DFT results

| crystal | space group | method | remark | mixing enthalpy with respect to R-3m Mg6P3As and R-3m Mg6Sb3As [meV per atom] |
|---|---|---|---|---|
| Mg6SbP2As | C2/m | PBE | doubtful: it includes the strain energy of another functional's geometry | 1.965 |